Formula & Space group & System & Method & Remark & Result \\
\hline
bare Mo(110) following bromine adsorption, 10.7 × 10¹⁴ cm⁻² Br added & - & removal of one surface atom as MoBr4(g), 0.84 nm² cell & r2SCAN+rVV10 & not checked against measurements; an upper bound & ΔE$_{removal}$ at the most favorable site found, with any ligands drawn from the surface 2.84 eV \\
gaseous ZnMe(NC4H8) & - & name: methyl(pyrrolidino)zinc & ωB97X-D3(BJ) & - & Zn Hirshfeld charge 0.50 e; q$_{Hirshfeld}$(CH₃) -0.22 e; Hirshfeld charge on the pyrrolidino ligand -0.29 e \\
MoOCl$_4$ adspecies on the Si termination of Mo$_5$Si$_3$(110) & - & - & rev-vdW-DF2 & - & ΔE$_{ZPE}$ upon adsorption 0.02 eV; net Bader charge of the adsorbate -2.17 e; work function shift on adsorption at 1 adsorbate per 1.01 nm² 0.77 eV; maximum harmonic vibrational wavenumber of the adsorbate 674 1/cm \\
TaN & P$\bar{6}$m2, hexagonal & WC-type structure, in compression along [10-10], other stresses relaxed & r²SCAN & - & change in volume when compressed to 12% strain -6.3 %; change in volume when compressed to 14% strain -7.0 %; change in volume when compressed to 16% strain -7.4 %; change in volume when compressed to 16.6% strain -7.5 %; change in volume when compressed to 18% strain -7.4 %; change in volume when compressed to 20% strain -3.4 % \\